Formula	Symmetry	Method	Result	observed
cubic Ca3GeSe4	Pm-3m	PET-MAD-S 1.6 (machine-learned potential)	formation enthalpy -1.77 eV per atom	-
hexagonal VN	P63/mmc	GGA-PBEsol	density of states within about 0.2 eV of the Fermi energy 0.472 states/eV per atom; Voigt–Reuss–Hill shear modulus 241.0 GPa; E_Hill 588.4 GPa; C11 557.8 GPa; C12 220.6 GPa; C13 198.2 GPa	VN (Fm-3m): shear modulus = 159 GPa (isotropic average); VN (NaCl type, Fm-3m): Young's modulus = 357 GPa